DFT results

crystal	case	functional	remark	result
wurtzite-type GaN with calcium substituted on 8.33% and zirconium on 8.33% of the cation sites	(0001)-oriented film at -2% biaxial strain, single Ga40Ca4Zr4N48 special quasirandom structure, monodomain	DFT-r2SCAN	not checked against measurements	piezoelectric modulus e33 0.69 C m⁻²; piezoelectric modulus e31 -0.59 C m⁻²; piezoelectric modulus e15 -0.43 C m⁻²; piezoelectric modulus e31,f of a laterally clamped film -0.83 C m⁻²
wurtzite Al0.75Sc0.25N with Zn on 18.8% of the cation sites and compensating vacancies on 6.25% of the N sites	stress-free, one quasi-random Al27Sc12Zn9N45 cell, single domain	DFT-PBEsol	not checked against measurements	piezoelectric modulus e33 2.27 C m⁻²; piezoelectric modulus e31 -0.52 C m⁻²; piezoelectric modulus e15 -0.21 C m⁻²; piezoelectric modulus e31,f of a laterally clamped film -1.97 C m⁻²
polar o-ZrO2 with 6.25% of the cations replaced by Y and 1.56% of the O sites left vacant as compensation	(001)-oriented film, ε = +3% (biaxial), one Zr30Y2O63 special quasirandom structure, monodomain, x1 along the long cell axis, x3 along P referenced to fluorite	DFT-PBEsol	not checked against measurements	piezoelectric modulus e33 -2.35 C m⁻²; piezoelectric modulus e31 -3.58 C m⁻²; piezoelectric modulus e32 -2.37 C m⁻²; piezoelectric modulus e15 -0.70 C m⁻²; piezoelectric modulus e24 0.41 C m⁻²
charge-compensated La/Si co-doped polar orthorhombic Hf0.5Zr0.5O2 (Pca2_1) with La on 12.5% and Si on 6.25% of cation sites and vacancies on 3.12% of O sites	zero stress, single Hf13Zr13La4Si2O62 SQS, single domain, axis 1 ∥ long axis, axis 3 ∥ P (fluorite reference)	DFT (LDA)	not checked against measurements; functionals disagree widely	piezoelectric modulus e33 0.89 C m⁻²